Computed values

Crystal & System & Method & Remark & Result \\
\hline
fluorine-assisted abstraction H2O* + F* → HF* + OH* on Mo(321) precovered with 10.8 F per nm² & in-plane cell area 1.11 nm² & r²SCAN+rVV10//rev-vdW-DF2 & not checked against measurements & reaction energy for separately adsorbed reactants and products -0.01 eV \\
HCOOH* → CHOH* + O* on Rh(211) already carrying 9.4 × 10¹⁴ CO/cm² & in-plane cell area 1.07 nm² & optB88-vdW//rev-vdW-DF2 & not checked against measurements & reaction energy for separately adsorbed reactants and products 1.15 eV \\
cleavage of CH3OH* into CH3O* and H* on the (0001) face of ruthenium predosed with 3.1 Me-amd per square nanometre & 1.59 nm² cell, Me-amd: N,N'-dimethylacetamidinate & optB88-vdW//rev-vdW-DF2 & not checked against measurements & reaction energy for separately adsorbed reactants and products -0.28 eV \\
(2×1) Ge(100) with one hydrogen atom chemisorbed on each atom of the surface dimers & etch step (*Ge)Ge(OH)3 + HF(g) → *GeH + GeF(OH)3(g) (HF breaking the last Ge-Ge back bond; once the site has reacted with 2 H2O), simulation cell of 1.28 nm² & HSE06-D3(BJ)//r²SCAN+rVV10 & not checked against measurements; may include the relief of strain in an etched pit & energy of the separated products relative to the separated reactants 0.14 eV; E(adsorbed products) − E(separated reactants) -0.34 eV; E_des of the gaseous product 0.48 eV \\